Computed values

Within DFT-r2SCAN, HNNb (space group No. 31) is found to have a mean atomic volume of 9.4 Å3/atom.
WMoN2 (space group Pmm2) (+0.75% uniaxial strain along [100]) was studied in SevenNet-0 (machine-learned potential), where its mean atomic volume equals 10.4 Å3/atom.
Al2PtTi (space group No. 225) was studied in DFT-PBE, where its mean atomic volume equals 15.2 Å3/atom.
MoReS8W2 (space group No. 44) (uniaxial [100] strain of -3.6%) was studied in optB88-vdW, where its calculated Eg equals 0.00 eV.
Within DFT-r2SCAN, Mo4SSe7 (space group No. 156) (-3.6% biaxial strain parallel to (0001), zero out-of-plane strain) is found to have a calculated direct gap Eg,dir of 1.433 eV.
Within mBJ, SrCu2B2O6 (space group I4/mcm) (remark: not the ground state; doubtful) is found to have a magnetization M of 0.18 μB/atom.
Within DFT (LDA), a 2D slab of S4Se2W3 is found to have a calculated direct gap Eg,dir of 1.701 eV.
F3P3Pb2Ti2 (space group No. 47) (-4.5% (001) biaxial strain) was studied in DFT-PBEsol, where its DOS within ~0.2 eV of EF equals 0.329 states/eV per atom, its energy difference ΔE with respect to the unstrained lattice equals 44.47 meV per atom and its mean in-plane stress σ∥ (positive = tensile) equals -9.391 GPa.